- WS2, 2D sheet, bilayer, parallel stacking, S over S: rev-vdW-DF2 calculated smallest direct gap 1.881 eV
- Sb2SeTe2, 2D sheet: DFT (PBEsol) calculated smallest direct gap 0.937 eV
- Hf2N2IBr, 2D sheet: HSE06@PBE calculated smallest direct gap 3.204 eV
- PtO2, 2D sheet, 180°-twisted bilayer, O-on-O stacking: vdW-DF-C09 calculated smallest direct gap 1.916 eV
- InTe, sheet: DFT-LDA calculated smallest direct gap 1.567 eV
- CdCl2, sheet, two layers, turned 180°, Cl over Cl: LDA (VWN) calculated smallest direct gap 3.566 eV
- MoSSe, 2D sheet, bilayer, parallel stacking, S over Mo: hybrid DFT (HSE06) calculated smallest direct gap 1.697 eV
- MoTe2, 2D sheet, two monolayers stacked with a 180° twist, tellurium over hollow sites: HSEsol calculated smallest direct gap 1.606 eV
- InS, 2D sheet, two monolayers stacked with a 180° twist, sulfur over hollow sites: HSE06@PBE calculated smallest direct gap 2.081 eV
- GaSe, 2D sheet: hybrid DFT (HSE06) calculated smallest direct gap 3.049 eV
- PtSSe, 2D sheet, 180°-twisted bilayer, Se-on-Se stacking: hybrid DFT (HSE06) calculated smallest direct gap 1.834 eV
- In2S3, 2D sheet, double layer, interlayer rotation 180°, S at the In top site: HSEsol calculated smallest direct gap 1.850 eV
- ordered GaSe0.5S0.5, 2D sheet, bilayer, parallel stacking, S over Se: PBE+D3+SOC calculated smallest direct gap 1.879 eV
- SnS2, sheet: r2SCAN+rVV10 calculated smallest direct gap 2.164 eV
- Bi2S3, 2D sheet, bilayer, parallel stacking, S over S: PBE+D3(BJ) calculated smallest direct gap 1.100 eV
- MoSTe, sheet: DFT-LDA calculated smallest direct gap 1.578 eV
- ordered InSe0.5S0.5, 2D sheet, double layer, interlayer rotation 180°, Se at the In top site: PBE+D3(BJ) calculated smallest direct gap 1.250 eV
- GaTe, sheet, two layers, turned 180°, Te over Ga: PBE0@PBE calculated smallest direct gap 2.579 eV
- ScSbSe2Te, 2D sheet, double layer, interlayer rotation 180°, Te at the Se top site: DFT-LDA (remark: doubtful: the gap is so narrow that the bands may be crossed or inverted) calculated smallest direct gap 0.019 eV
- MoSe2, 2D sheet, bilayer, parallel stacking, Se over Mo: HSE06@PBE calculated smallest direct gap 1.981 eV
- ordered In0.5Ga0.5Te, 2D sheet, double layer, interlayer rotation 180°, Te at the In top site: HSE06@PBE calculated smallest direct gap 1.487 eV
- Bi2SSe2, 2D sheet, bilayer, parallel stacking, Se over S: HSE06+D3(BJ) calculated smallest direct gap 0.973 eV
- WSeTe, sheet, two layers, turned 180°, Te over Se: HSE06@PBE calculated smallest direct gap 1.544 eV
- PbHgTe2, 2D sheet, bilayer, parallel stacking, Te over Te: hybrid DFT (HSE06) (remark: doubtful: the k-mesh, or the interpolation on it, may be too coarse) calculated smallest direct gap 0.818 eV